transition-state theory on HSE06-D3(BJ)//r²SCAN+rVV10 gives the reaction O-H* + Mo(NtBu)2(NMe2)2 → O-Mo(NtBu)2(NMe2)* + HNMe2 (Mo(NtBu)2(NMe2)2 = bis(tert-butylimido)bis(dimethylamido)molybdenum) at a full inhibitor layer of trimethoxy(propyl)silane (bound by Si(nPr)(OMe)3 + H* → SiC5H13O2* + CH4O; 2.8 per nm²) on amorphous SiO2 surface bearing 4.1 OH groups per nm² (1.45 nm² cell, gas at 10 Pa) (remark: not checked against measurements; from a constrained structure, not a true saddle; one patch of a glass that a learned potential made; the final products' energy is unknown; the slab has a lower form; with estimated vibrations) a log10 of the net rate per site in s⁻¹ at 150 °C, for this reaction in the absence of competing ones of -64.2, a log10 of the net rate per site in s⁻¹ at 250 °C, for this reaction in the absence of competing ones of -53.4 and a log10 of the net rate per site in s⁻¹ at 350 °C, for this reaction in the absence of competing ones of -46.1.
transition-state theory on HSE06-D3(BJ)//r²SCAN+rVV10 gives the reaction [C6H13S]* + MoO2Cl2 → Cl* + [C6H13S]MoO2Cl at a full inhibitor layer of hexanethiol (bound by HexSH + OH* → C6H13S* + H2O; 4.5 per nm²), less one molecule per cell, on amorphous Al2O3 with 7.2 OH per nm² (1.11 nm² cell, gas at 10 Pa) (remark: not checked against measurements; from a constrained structure, not a true saddle; one patch of a glass that a learned potential made; the products lie above the transition state; the separated products may be too high; the slab has a lower form; the top may be a constrained point on the way into the layer; with estimated vibrations) a log10 of the net rate per site in s⁻¹ at 250 °C, for this reaction in the absence of competing ones of -2.0, a log10 of the net rate per site in s⁻¹ at 400 °C, for this reaction in the absence of competing ones of -1.6 and a log10 of the net rate per site in s⁻¹ at 550 °C, for this reaction in the absence of competing ones of -1.3.
transition-state theory on optB88-vdW//r²SCAN+rVV10 gives the reaction HfCl4 → HfCl3* + Cl* at a full inhibitor layer of aniline (bound by aniline → C6H6N* + ½ H2; 1.9 per nm²), less one molecule per cell, on pristine Ru(0001) (1.57 nm² cell, gas at 10 Pa) (remark: not checked against measurements; the product can fall back, so it assumes a further step that takes 1 s; with estimated vibrations) a log10 of the net rate per site in s⁻¹ at 150 °C, for this reaction in the absence of competing ones of -5.1, a log10 of the net rate per site in s⁻¹ at 250 °C, for this reaction in the absence of competing ones of -4.0 and a log10 of the net rate per site in s⁻¹ at 350 °C, for this reaction in the absence of competing ones of -3.3.
transition-state theory on optB88-vdW//r²SCAN+rVV10 predicts that the reaction RuCp2 → Ru(C5H5)* + C5H5* (RuCp2 = bis(cyclopentadienyl)ruthenium) on amorphous Ta2O5 with 4.7 OH per nm² (1.27 nm² cell, gas at 10 Pa) (remark: r2SCAN+rVV10 missed its lab check on sticking probabilities; one patch of a glass that a learned potential made; the product can fall back, so it assumes a further step that takes 1 s; the saddle may be that of another motion; the slab has a lower form; with estimated vibrations) has a log10 of the net rate per site in s⁻¹ at 150 °C, for this reaction in the absence of competing ones of -24.3, a log10 of the net rate per site in s⁻¹ at 250 °C, for this reaction in the absence of competing ones of -21.8, a log10 of the net rate per site in s⁻¹ at 350 °C, for this reaction in the absence of competing ones of -20.5 and a log10 of the net rate per site in s⁻¹ at 450 °C, for this reaction in the absence of competing ones of -19.5.
transition-state theory on r²SCAN+rVV10 predicts that the reaction W(CO)6 → WC6O6* (in which the surface's Si-N bond parts) on amorphous Si3N4 with surface densities of 4.3 NH2 and 4.3 NH per nm² (1.16 nm² cell, gas at 10 Pa) (remark: this method missed its lab check on sticking probabilities; its edge-sharing tetrahedra may be unusually reactive; one patch of a glass that a learned potential made; the product can fall back, so it assumes a further step that takes 1 s; the slab has a lower form) has a log10 of the net rate per site in s⁻¹ at 150 °C, for this reaction in the absence of competing ones of -10.0, a log10 of the net rate per site in s⁻¹ at 250 °C, for this reaction in the absence of competing ones of -8.4, a log10 of the net rate per site in s⁻¹ at 350 °C, for this reaction in the absence of competing ones of -7.4 and a log10 of the net rate per site in s⁻¹ at 450 °C, for this reaction in the absence of competing ones of -7.5.
transition-state theory on rev-vdW-DF2//r²SCAN+rVV10 gives the reaction Mo(CO)6 → Mo(CO)5* + CO* at a full inhibitor layer of 3-hexyne (bound by hexyne → C6H9* + ½ H2; 3.4 per nm²) on pristine W(110) (1.48 nm² cell, gas at 10 Pa) (remark: not checked against measurements; a structure isn't fully relaxed; from a constrained structure, not a true saddle; other bonds change too; the product can fall back, so it assumes a further step that takes 1 s; with estimated vibrations) a log10 of the net rate per site in s⁻¹ at 150 °C, for this reaction in the absence of competing ones of -27.1, a log10 of the net rate per site in s⁻¹ at 250 °C, for this reaction in the absence of competing ones of -22.8 and a log10 of the net rate per site in s⁻¹ at 350 °C, for this reaction in the absence of competing ones of -21.5.
transition-state theory on r²SCAN+rVV10 gives the reaction Ru(EtCp)2 → C14H17Ru* + H* (by C-H scission; Ru(EtCp)2 = bis(ethylcyclopentadienyl)ruthenium) at a full inhibitor layer of 3-hexyne (bound by hexyne → C6H9* + ½ H2; 2.7 per nm²), less one molecule per cell, on pristine Cu(111) (1.48 nm² cell, gas at 10 Pa) (remark: not checked against measurements; assumes that the H is carried off; the inhibitors move aside, over an unknown barrier; with estimated vibrations) a log10 of the net rate per site in s⁻¹ at 150 °C, for this reaction in the absence of competing ones of -6.2, a log10 of the net rate per site in s⁻¹ at 250 °C, for this reaction in the absence of competing ones of -5.2 and a log10 of the net rate per site in s⁻¹ at 350 °C, for this reaction in the absence of competing ones of -4.4.
transition-state theory on rev-vdW-DF2//r²SCAN+rVV10 predicts that the reaction [C6H13S]* + Hf(NMe2)4 → NMe2* + [C6H13S]Hf(NMe2)3 (Hf(NMe2)4 = tetrakis(dimethylamido)hafnium) at a full inhibitor layer of hexanethiol (bound by HexSH + OH* → C6H13S* + H2O; 4.2 per nm²) on amorphous HfO2 surface bearing 6.7 OH groups per nm² (1.19 nm² cell, gas at 10 Pa) (remark: not checked against measurements; from a constrained structure, not a true saddle; in the adsorbed product the ligand only bridges to the surface; one patch of a glass that a learned potential made; the constraint may raise the top; the products lie above the transition state; the separated products may be too high; with estimated vibrations) has a log10 of the net rate per site in s⁻¹ at 150 °C, for this reaction in the absence of competing ones of -28.9, a log10 of the net rate per site in s⁻¹ at 250 °C, for this reaction in the absence of competing ones of -24.9 and a log10 of the net rate per site in s⁻¹ at 350 °C, for this reaction in the absence of competing ones of -22.2.